First-principles data

Within RPBE on rescaled r²SCAN geometries, one boron atom introduced into the amorphous TaN structure (averaged over cells, excluding ZPE) (remark: not checked against measurements; the glass itself settled at a site, which makes this unsure; a most stable site has a host atom moved to another place, and a lower one may have been missed; for H in metallic glasses such barriers are mostly above the measured ones; a learned potential made the glass) is found to have an activation energy of diffusion of 3.06 eV. Within r2SCAN, one argon atom introduced into the amorphous TiSi structure (one structural model, bottleneck (highest saddle) of the easiest percolating pathway, distances to Ti: 2.28, 2.30, 2.79 Å, zero-point energy neglected) (remark: not checked against measurements; a site's energy may be too low, if the glass itself settled; a most stable site has a host atom moved to another place, and a lower one may have been missed; for H in metallic glasses such barriers are mostly above the measured ones; a learned potential made the glass) is found to have an activation energy of diffusion of 3.14 eV. Within RPBE on rescaled r²SCAN geometries, one fluorine atom introduced into the amorphous Ta75Si25 structure (averaged over cells, excluding ZPE) (remark: not checked against measurements; a most stable site has a host atom moved to another place, and a lower one may have been missed; for H in metallic glasses such barriers are mostly above the measured ones; a learned potential made the glass) is found to have an activation energy of diffusion of 1.46 eV. Within r2SCAN, one sulfur atom introduced into the amorphous TiN structure (in one cell, at the highest saddle of the easiest endless path, with nearby atoms Ti 2.22, Ti 2.25, Ti 2.32, Ti 2.39, Ti 2.47 Å away, without zero-point energy) (remark: not checked against measurements; a site's energy may be too low, if the glass itself settled; a most stable site has a host atom moved to another place, and a lower one may have been missed; an unconverged hop may be higher; for H in metallic glasses such barriers are mostly above the measured ones; a learned potential made the glass) is found to have an activation energy of diffusion of 4.37 eV. Within RPBE on rescaled r²SCAN geometries, an extra Cl atom in amorphous Ti35Si22N43 (in one cell, at the highest saddle of the easiest endless path, with nearby atoms Ti 2.37, Ti 2.38, N 2.42, N 2.42, Ti 2.44, N 2.49, Ti 2.55 Å away, without zero-point energy) (remark: not checked against measurements; a site's energy may be too low, if the glass itself settled; a most stable site has a host atom moved to another place, and a lower one may have been missed; for H in metallic glasses such barriers are mostly above the measured ones; a learned potential made the glass) is found to have an activation energy of diffusion of 3.85 eV. one fluorine atom introduced into the amorphous Ru80P20 structure (one supercell, rate-limiting saddle of the lowest-barrier percolating path, Ru at 2.00 and 2.12 Å and P at 2.16 Å nearby, without ZPE) was studied in RPBE on rescaled r²SCAN geometries (remark: not checked against measurements; a most stable site has a host atom moved to another place, and a lower one may have been missed; for H in metallic glasses such barriers are mostly above the measured ones; a learned potential made the glass), where its activation energy of diffusion equals 1.82 eV. one fluorine atom introduced into the amorphous W2C structure (one structural model, bottleneck (highest saddle) of the easiest percolating pathway, distances to W: 1.98, 2.07, 2.11 Å, zero-point energy neglected) was studied in RPBE on rescaled r²SCAN geometries (remark: not checked against measurements; the glass itself settled at a site, which makes this unsure; a most stable site has a host atom moved to another place, and a lower one may have been missed; the search's rougher settings may have chosen the wrong site or path; the chain of hops may not join up in DFT; for H in metallic glasses such barriers are mostly above the measured ones; a learned potential made the glass), where its activation energy of diffusion equals 3.02 eV. Within PBEsol on rescaled r²SCAN geometries, one boron atom introduced into the amorphous Al60Ti40 structure (in one cell, at the highest saddle of the easiest endless path, with nearby atoms Al 2.13, Al 2.18, Ti 2.23, Ti 2.46, Ti 2.55, Ti 2.58 Å away, without zero-point energy) (remark: not checked against measurements; a site's energy may be too low, if the glass itself settled; a most stable site has a host atom moved to another place, and a lower one may have been missed; a learned potential made the glass) is found to have an activation energy of diffusion of 2.28 eV. one oxygen atom introduced into the amorphous Ni55W45 structure (in one cell, at the highest saddle of the easiest endless path, with nearby atoms Ni 1.85, W 2.04, W 2.05, W 2.07, Ni 2.14, W 2.49 Å away, without zero-point energy) was studied in r2SCAN (remark: not checked against measurements; the glass itself settled at a site, which makes this unsure; a most stable site has a host atom moved to another place, and a lower one may have been missed; for H in metallic glasses such barriers are mostly above the measured ones; a learned potential made the glass), where its activation energy of diffusion equals 1.79 eV. one nitrogen atom introduced into the amorphous Ta50C25N25 structure (in one cell, at the highest saddle of the easiest endless path, with nearby atoms Ta 2.01, C 2.06, Ta 2.09, Ta 2.13 Å away, without zero-point energy) was studied in r2SCAN (remark: not checked against measurements; a most stable site has a host atom moved to another place, and a lower one may have been missed; exchange with the host's own atoms wasn't searched, and may be easier; for H in metallic glasses such barriers are mostly above the measured ones; a learned potential made the glass), where its activation energy of diffusion equals 3.26 eV. one chlorine atom introduced into the amorphous TaC structure (in one cell, at the highest saddle of the easiest endless path, with nearby atoms Ta 2.36, Ta 2.39, Ta 2.44, C 2.50, C 2.50, Ta 2.86, Ta 2.97 Å away, without zero-point energy) was studied in r2SCAN (remark: not checked against measurements; a site's energy may be too low, if the glass itself settled; a most stable site has a host atom moved to another place, and a lower one may have been missed; an unconverged hop may be higher; for H in metallic glasses such barriers are mostly above the measured ones; a learned potential made the glass), where its activation energy of diffusion equals 3.91 eV. one bromine atom introduced into the amorphous TiSi structure (in one cell, at the highest saddle of the easiest endless path, with nearby atoms Ti 2.40, Ti 2.42, Ti 2.47, Ti 2.68, Ti 3.00 Å away, without zero-point energy) was studied in RPBE on rescaled r²SCAN geometries (remark: not checked against measurements; a site's energy may be too low, if the glass itself settled; a saddle's energy may be too low, if the glass itself settled; a most stable site has a host atom moved to another place, and a lower one may have been missed; for H in metallic glasses such barriers are mostly above the measured ones; a learned potential made the glass), where its activation energy of diffusion equals 3.00 eV.